cubic tungsten in Im$\bar{3}$m, fluorine at an interstitial site (F$_\text{i}$), p(HF) = p(H$_2$) = 1 bar, assuming no compound formation by RPBE on rescaled r2SCAN geometries (remark: not checked against measurements) -> log10 of the fluorine solubility (atoms per host atom) at 100 °C -85.0, log10 of the fluorine solubility (atoms per host atom) at 400 °C -49.1, log10 of the fluorine solubility (atoms per host atom) at 800 °C -32.3
cubic Mo$_3$Al in Pm$\bar{3}$n, fluorine at an interstitial site (F$_\text{i}$), in equilibrium with F$_2$ at 1 bar, compound phases excluded by r²SCAN (remark: not checked against measurements) -> log10 of the fluorine solubility (atoms per host atom) at 100 °C -19.0, log10 of the fluorine solubility (atoms per host atom) at 400 °C -12.3, log10 of the fluorine solubility (atoms per host atom) at 800 °C -9.2
cubic cobalt monosilicide in P2$_1$3, fluorine at an interstitial site (F$_\text{i}$), p(HF) = p(H$_2$) = 1 bar, assuming no compound formation by RPBE on rescaled r2SCAN geometries (remark: not checked against measurements) -> log10 of the fluorine solubility (atoms per host atom) at 100 °C -80.3, log10 of the fluorine solubility (atoms per host atom) at 400 °C -46.6, log10 of the fluorine solubility (atoms per host atom) at 800 °C -30.9
cubic tantalum metal in Im$\bar{3}$m, fluorine at an interstitial site (F$_\text{i}$), p(HF) = p(H$_2$) = 1 bar, assuming no compound formation by r2SCAN+rVV10 on rescaled r2SCAN geometries (remark: not checked against measurements) -> log10 of the fluorine solubility (atoms per host atom) at 100 °C -15.1, log10 of the fluorine solubility (atoms per host atom) at 400 °C -10.1, log10 of the fluorine solubility (atoms per host atom) at 800 °C -7.7